SrLiSb (space group #194); DFT (PBEsol) (remark: doubtful); mean high-frequency relative permittivity 10.47; static refractive index n(0) averaged over directions 3.236
BaLaPSe (space group #160); DFT (PBEsol) (remark: doubtful); mean high-frequency relative permittivity 9.510; static refractive index n(0) averaged over directions 3.084
NaP3O8 (space group C2/m); DFT (PBEsol); mean high-frequency relative permittivity 2.727; onset energy of strong light absorption (abs. coeff. 10/μm) 6.380 eV; reflectance at 589 nm 6.992 %; n(589 nm) 1.719; Im(ñ) at 589 nm 0.000; n(193 nm) 2.010
ordered In0.25Ga0.25Al0.5N (space group #156); AK13; mean high-frequency relative permittivity 5.007; static refractive index n(0) averaged over directions 2.238
AlB3N2As2 (space group #25); EV93 (remark: doubtful); mean high-frequency relative permittivity 14.21; static refractive index n(0) averaged over directions 3.770
ordered In0.5Al0.5P0.5As0.5 (space group #25), +3% [001] uniaxial strain; DFT (PBEsol) (remark: doubtful); mean high-frequency relative permittivity 10.90; static refractive index n(0) averaged over directions 3.301
AgAlTe2 (space group Pna21); DFT (PBEsol) (remark: doubtful); mean high-frequency relative permittivity 8.821; static refractive index n(0) averaged over directions 2.970
CsGeBiI6 (space group P-31m); DFT (PBEsol) (remark: doubtful); mean high-frequency relative permittivity 5.609; static refractive index n(0) averaged over directions 2.368
yttrium oxytelluride (space group #139), +2% isotropic strain within the (110) plane; EV93; mean high-frequency relative permittivity 6.928; static refractive index n(0) averaged over directions 2.632
C6H7NSe3 (space group #11); r2SCAN meta-GGA (remark: doubtful); mean high-frequency relative permittivity 3.484; static refractive index n(0) averaged over directions 1.867
RbTlSc2Te4 (space group #187); DFT (PBEsol) (remark: doubtful); mean high-frequency relative permittivity 10.48; static refractive index n(0) averaged over directions 3.237
silicon dioxide (space group #230), -0.75% isotropic strain within the (111) plane; DFT (PBEsol); mean high-frequency relative permittivity 2.058; static refractive index n(0) averaged over directions 1.435; double refraction (ne − no) 0.005 [observed: unstrained SiO2 (amorphous): electronic permittivity = 2.13 (293 K, square of refractive index); unstrained SiO2 (quartz (amethyst), P3121): size of the birefringence = 0.009 (single crystal); unstrained SiO2 (α-cristobalite): refractive index = 1.484 (single value)]
LiAlSnSe4 (space group #82); EV93; mean high-frequency relative permittivity 5.441; onset energy of strong light absorption (abs. coeff. 10/μm) 2.583 eV; reflectance at 589 nm 22.22 %; n(589 nm) 2.784; Im(ñ) at 589 nm 0.001; n(193 nm) 2.020
CaHgPH (space group #186); AK13; mean high-frequency relative permittivity 8.569; static refractive index n(0) averaged over directions 2.927
CdSr2O3 (space group #12); DFT (PBEsol); mean high-frequency relative permittivity 4.568; static refractive index n(0) averaged over directions 2.137
Cu2CdSiS2Se2 (space group #42); DFT (PBEsol) (remark: doubtful); mean high-frequency relative permittivity 9.028; static refractive index n(0) averaged over directions 3.005
ordered Cd0.5Zn0.5S0.75Se0.25 (space group #156), lattice fixed to that of Mg2Zn2S3Se; DFT (PBEsol) (remark: doubtful); mean high-frequency relative permittivity 6.469; static refractive index n(0) averaged over directions 2.543
Be2CuInTe4 (space group #121); DFT (PBEsol) (remark: doubtful); mean high-frequency relative permittivity 9.955; static refractive index n(0) averaged over directions 3.155
Ti2Au2AlGa (space group P-4m2); DFT (PBEsol) (remark: doubtful); mean high-frequency relative permittivity 24.98; static refractive index n(0) averaged over directions 4.998
rock-salt beryllia; DFT-LDA; mean high-frequency relative permittivity 3.642; static refractive index n(0) averaged over directions 1.909; double refraction (ne − no) 0.000 [observed: BeO (P63mc): electronic permittivity = 2.95 (square of refractive index); BeO (bromellite, P63mc): size of the birefringence = 0.015 (at 589 nm); BeO (hexagonal, P63mc): refractive index = 1.72 (at 589 nm)]
zinc(II) selenide (space group #186), -2.4% strain along the [11-20] axis, no transverse cell relaxation; DFT (PBEsol) (remark: doubtful); mean high-frequency relative permittivity 7.362; static refractive index n(0) averaged over directions 2.713 [observed: unstrained ZnSe (F-43m): refractive index = 2.62 (average index, visible); unstrained ZnSe (zincblende, F-43m): electronic permittivity = 6.2 (300 K)]
cesium hexafluorostannate (space group #225); r2SCAN meta-GGA; mean high-frequency relative permittivity 2.037; static refractive index n(0) averaged over directions 1.427; double refraction (ne − no) 0.000
HgZn3S4 (space group P3m1), +1% biaxial strain in the (0001) plane; DFT (PBEsol) (remark: doubtful); mean high-frequency relative permittivity 7.036; static refractive index n(0) averaged over directions 2.653
ordered MgS0.25Se0.5Te0.25 (space group #39); N12; mean high-frequency relative permittivity 4.752; onset energy of strong light absorption (abs. coeff. 10/μm) 3.857 eV; reflectance at 589 nm 17.52 %; n(589 nm) 2.439; Im(ñ) at 589 nm 0.016; n(193 nm) 2.125